Computed values

At the PBEsol level, ordered Ga₀.₈₇₅Al₀.₁₂₅P [P4̄m2, No. 115] (remark: without LO-TO splitting) shows a top zone-centre optical mode of 460 1/cm.

According to PBE, ordered In₀.₅Ga₀.₅N [P4̄m2, No. 115] has a minimum optical phonon frequency ω_min at the Γ point (imaginary modes negative) of 144.2 1/cm.

At the PBE level, AuCu₂ [I4/mmm, No. 139] (uniaxial strain ε = +1% along [110]) shows an electronic DOS in a window of about ±0.2 eV centered on the Fermi energy of 0.303 states/eV per atom, a mean Fermi speed of 10.42 10⁵ m/s, a ΔE vs. the undeformed cell of 0.451 meV atom⁻¹ and a uniaxial stress (tension positive) of 1.004 GPa.

At the PBE level, Sr3Ti2ZrO9 [P4/mmm] (at 4 GPa) shows a volume change of -2.323 %.